First-principles data

PBEsol on r2SCAN+rVV10 geometries predicts that a free-standing (100) film of 8 cation layers cut from α-PbO2-type (Pbcn) TiO2 (indexed on a 4.5 × 5.5 × 4.9 Å cell, bare) (remark: not checked against measurements) has an E_surf (mean of both faces) of 1.30 J/m² and an absolute value of the vacuum-level discontinuity across the film of 0.01 eV.
PBEsol ΔSCF on r2SCAN+rVV10 geometries predicts that a Cl atom (bonded to Si and Co of the surface) of reacted SiMeCl3 (split into CH3Cl2Si (on Co and Si) and Cl (on Co and Si)) on Si-terminated bare CoSi₂(111) surface (outermost trilayer Si-Co-Si) (coverage 0.91 per nm²) (remark: its lab check passed, but had no case like this; other products may be lower) has a Cl 2p3/2 binding energy (referenced to the Fermi level, calibrated to one measured line) of 198.94 eV.
B3LYP-D4/C-PCM gives the first transition state in the aqueous cleavage of the Ge-Si bond of Ge(OSiH3)2(SiH3)-SiH3 (a cluster model of SiGe under its native oxide) by water (3 further explicit waters, in pure water, direct path with no adduct; at this point: Ge-O forms, Ge-Si breaks and H transfer) a germanium–silicon separation along the bond to the leaving group of 3.575 Å, an absolute value of the imaginary frequency of 41 1/cm, a r(Ge–O, forming) of 1.818 Å and a bond angle between the attacking and departing groups of 68 deg.
B2GP-PLYP-D3(BJ)//ωB97X-D3(BJ) gives the electron-induced dipolar dissociation of gaseous C₂HCl₃ into H⁻ and CCl₂CCl⁺ (parent molecule: trichloroethylene) (remark: not checked against measurements) a thermodynamic threshold energy at 0 K of 12.88 eV.
rev-vdW-DF2 gives the IrH(CO)₃ + H → Ir(CO)₃ + H₂ reaction with all species adsorbed on Al/Ir-terminated IrAl(110) (remark: this method missed its lab check; only an estimate, as no saddle converged) an activation barrier with respect to the separately adsorbed reactants of 1.19 eV.
r2SCAN-D4//ωB97X-D3(BJ) gives the FeO⁺ + F + 2e⁻ channel in electron ionization of gaseous FeOF (remark: not checked against measurements; a ground state's spin is unsure) a thermodynamic threshold energy at 0 K of 13.71 eV.
r2SCAN+rVV10 predicts that the Cu_n cluster (n = 4) adsorbed on a 1T-phase HfS₂ monolayer (unreacted with the surface) (remark: this method missed its lab check; the flat form isn't level) has an energy of the heaped or upright form less the flat-lying form of -0.49 eV.
rev-vdW-DF2 predicts that solid Hf(hmds)2Cl2 (molecular crystal, space group P212121, 4 formula units per primitive cell, hypothetical packing copied from the Ti analogue) (remark: this method missed its lab check on differences between like compounds; the real compound may be bridged, and far less volatile; this functional's sublimation energies depend on the pseudopotentials) has a static energy of sublimation ΔE_sub, phonons and molecular vibrations excluded of 119.1 kJ/mol, an enthalpy of sublimation at 298 K, estimated as the static sublimation energy minus 2RT of 114.1 kJ/mol, a rigid-molecule static sublimation energy (in-crystal molecular geometry) of 125.1 kJ/mol and a molecular relaxation energy (gas-phase minimum minus isolated molecule at its crystal geometry) of -6.0 kJ/mol.
HSE06 on r2SCAN geometries predicts that an O atom (bonded to 2 In and 1 Ga at 1.81 to 2.11 Å) in amorphous phase of In-Ga-Zn-O with 1:2:1 cation stoichiometry (defect-free, quenched sample 4) (remark: such values missed their lab check; a learned potential made the glass) has an electric quadrupole coupling constant C_Q of the O-17 nucleus of 4.74 MHz.
RPBE + transition-state theory with r2SCAN vibrations predicts that aluminum–vanadium divacancy in vanadium trialuminide (I4/mmm, no. 139) (D022 structure) (remark: the same calculation in r2SCAN missed its lab check on diffusion in compounds; a lower path may exist; uses lower magnetic states in which it wasn't relaxed) has a log₁₀(Dd / cm² s⁻¹) of the defect itself at 300 °C, perpendicular to the c axis of -17.9.
LDA gives Pca2₁ Hf₀.₅Zr₀.₅O₂ with 3.12% Mg on cation sites, compensated by vacancies on 1.56% of O sites ((001) film at 0% biaxial strain, one quasi-random Zr16Hf15MgO63 cell) (remark: not checked against measurements) a lattice parameter a of 5.188 Å, a lattice constant b of 4.996 Å and a lattice constant c of 5.026 Å.
r2SCAN+rVV10 predicts that F2 adsorbed on bare NiAl(110) (coverage 1.08 per nm², reacted: split into 2 × F (on Al), 1 F-F bond opened) (remark: this method missed its lab check) has a reactive chemisorption energy, gas-phase reference (negative = exothermic) of -7.71 eV.
r2SCAN gives wurtzite Al0.75Sc0.25N with B on 8.33% of the cation sites ((0001) film at 0% biaxial strain, one quasi-random Al32Sc12B4N48 cell, single domain) (remark: the same calculation in r2SCAN+rVV10 missed its lab check) a clamped-film piezoelectric coefficient d33,f along the film normal of 8.69 pm/V.
ωB97X-D3(BJ) predicts that gaseous SnCl3(OCH2CF3)⁺ (doublet, cation of: trichloro(2,2,2-trifluoroethoxo)tin) has a maximum Hirshfeld atomic spin population for Cl of 0.01 and a Hirshfeld spin population on the 2,2,2-trifluoroethoxo ligand of 0.98.
r2SCAN predicts that Zn and Ti co-doped wurtzite AlN (4.17% and 4.17% of cation sites, respectively) (stress-free, one quasi-random Al44Zn2Ti2N48 cell) (remark: not checked against measurements) has a lattice parameter a of 3.123 Å and a lattice constant c of 4.992 Å.
RPBE ΔSCF on r2SCAN+rVV10 geometries gives a C atom (bonded to H, C and N; C-C 1.36 Å, C-N 1.38 Å) of intact adsorbed imidazole on Ru(0001) with a quarter monolayer of atomic oxygen adsorbed at hcp hollows in a (2×2) arrangement (coverage 0.99 per nm²) (remark: not checked against measurements) a core-level C 1s binding-energy shift (relative to C bonded to H, C and N in gaseous imidazole, 1.37 and 1.37 Å from its heavy neighbours, after adding the adsorbate-free surface's work function) of -0.49 eV.